Calculated properties

According to rigid-ion Morse (force field), Ba2TiSnO6 (P4/mmm) (-3% biaxial strain in the (110) plane) has a strain energy Es of 26.46 meV atom⁻¹ and a mean in-plane stress (negative in compression) of -10.99 GPa.

At the DFT (PBEsol) level, Mg2Cd2HgS5 (R3m) (-0.75% uniaxial strain along [0001]) shows a strain energy Es of 0.294 meV atom⁻¹ and a uniaxial normal stress (compression negative) of -0.489 GPa.

At the PET-MAD-S 1.6 (machine-learned potential) level, tetragonal GeSi3 (No. 115) ((100) biaxial strain, ε = +2%) shows a strain energy Es of 8.970 meV atom⁻¹ and a mean in-plane stress (negative in compression) of 3.409 GPa.

At the DFT (PBEsol) level, monoclinic WSiC2 (No. 8) ([100] axis strained by +1%, remaining dimensions unchanged) shows a strain energy Es of 1.444 meV atom⁻¹ and a uniaxial normal stress (compression negative) of 4.051 GPa.